Calculated properties

| Crystal | Case | Theory | Remark | net growth per cycle of copper at a deposition temperature of 400 °C [atoms/nm²] |
|---|---|---|---|---|
| thermal ALD of Cu on Cu(111) from [Cu(Me-amd)]2, then AlH3(N(CH3)3) | doses: 10 Pa for 2 s then 100 Pa for 10 s, with 5 s purges, Me-amd: N,N'-dimethylacetamidinate | a mean-field microkinetic model on rev-vdW-DF2 (worse than guessing on published processes) | this model missed its lab check; the precursor already loosens a ligand as it lands; the model has no sink for the precursor's carbon, so any that stays limits growth; unlimited, CVD-like growth from an endless supply of gas, off the film's composition, with solid AlN favoured; the co-reactant alone keeps depositing its own metal | 240000 |